| Formula | Symmetry | System | Method | Remark | Result |
|---|---|---|---|---|---|
| Heusler MnRh2Al | - | - | r2SCAN+SOC | - | near-Fermi-level density of states (DOS, window half-width ≈ 0.2 eV) 0.573 states/eV per atom; maximum local spin moment 3.799 μ_B; largest orbital moment magnitude on any atom 0.015 μ_B |
| (100) tetragonal LaTi2Ga4 surface | I4/mmm, #139 | film thickness 10.3 Å | DFT (r2SCAN) | - | near-Fermi-level density of states (DOS, window half-width ≈ 0.2 eV) 1.004 states/eV per atom |
| (0001) rhombohedral Sc3S2 surface | R-3c, #167 | film thickness 5.8 Å | DFT (PBEsol) | - | near-Fermi-level density of states (DOS, window half-width ≈ 0.2 eV) 1.324 states/eV per atom |
| (11-20) rhombohedral MoGeO2 surface | R-3m, #166 | film thickness 4.2 Å | vdW-DF2 | doubtful | near-Fermi-level density of states (DOS, window half-width ≈ 0.2 eV) 0.522 states/eV per atom |